{"formula": "Y4Pd3Ge", "sg": "Pmm2", "xc": "MS1", "density of electronic states g(E) within roughly 0.4 eV on either side of the Fermi level [states/eV per atom]": 0.664}
{"formula": "Au5Ag4Ge (1 1 0)", "sg": "P4/mmm", "case": "8.2 Å thick", "xc": "PBEsol", "density of electronic states g(E) within roughly 0.2 eV on either side of the Fermi level [states/eV per atom]": 0.348}
{"formula": "GdCoC2", "sg": "Cc", "xc": "PBEsol", "ΔH_f [eV/atom]": -0.42}
{"formula": "ordered In1.5Al0.5NAs", "sg": "Pm", "xc": "PBEsol", "density of electronic states g(E) within roughly 0.4 eV on either side of the Fermi level [states/eV per atom]": 0.125}
{"formula": "perovskite yttrium scandate (0 0 1)", "case": "8.1 Å thick", "xc": "LDA", "remark": "doubtful: it includes the strain energy of another functional's geometry", "γ_surf [J/m^2]": 1.71}
{"formula": "Sr3Au2Zn2As4", "sg": "C2/m", "xc": "N12", "calculated E_g [eV]": 0.00}
{"formula": "CrAuF6", "sg": "R-3", "case": "neutral F interstitial, 32-atom cell, from the pure elements", "xc": "r2SCAN+rVV10", "remark": "doubtful: the cell isn't fully relaxed", "energy of formation [eV]": 0.09}
{"formula": "ordered Cs2S0.5Se0.5", "sg": "R-3m", "case": "Cl atom occupying a S lattice site (Cl_S), 1-in-4 replacement", "xc": "LDA", "remark": "doubtful", "net magnetic moment of the simulation cell (spin only) [μ_B]": 0.000, "largest on-site spin moment [μ_B]": 0.000}
{"formula": "CoNi3Si8", "sg": "Fmmm", "case": "Sn atom occupying a Si lattice site (Sn_Si), 1-in-16 replacement", "xc": "PBEsol", "density of electronic states g(E) within roughly 0.4 eV on either side of the Fermi level [states/eV per atom]": 0.216}
{"formula": "Sr2MnO3F", "sg": "P4/nmm", "case": "(100) surface, 3.8 Å film", "xc": "HSE06", "remark": "not the ground state", "total magnetic moment per atom [Bohr magnetons per atom]": 0.57}
{"formula": "Ca3Ag2Al9", "sg": "C2/m", "case": "neutral N interstitial defect (N_i), 28-atom supercell, elemental reference states", "xc": "PBEsol+D3(BJ)", "remark": "doubtful: it includes the strain energy of another functional's geometry", "energy of formation [eV]": -1.25}
{"formula": "SnPtS3Se", "sg": "C2/m", "case": "Al atom occupying a Pt lattice site (Al_Pt), 1-in-8 replacement", "xc": "PBEsol", "ΔE_sub [eV]": -0.70}